Simulation summary

ZnF adsorbed on Ru(0001) by optB88-vdW//rev-vdW-DF2 (remark: the same calculation in rev-vdW-DF2 missed its lab check) => formation energy (against Zn(s), HF(g) and H2(g)) -1.11 eV